{"compound": "near-interface oxygen vacancy in the a-Al₂O₃/SnO(001) stack", "system": "2.8-Å depth into SnO relative to interface 2, bonded to 4 Sn atoms", "method": "TASK", "remark": "one site in one model; shallow levels aren't counted", "thermodynamically stable charge state for all Fermi levels in the SnO gap [e]": 0.00}